- RhAl (CsCl prototype), Σ5 (310)[001] symmetric tilt GB, P on Al site, one segregated atom for every 0.84 nm² of boundary: PBEsol (remark: not checked against measurements; the solute relaxes over 1 Å off that site) segregation energy at the most stable site, relative to a substitutional site in bulk RhAl (negative = favorable segregation) -1.32 eV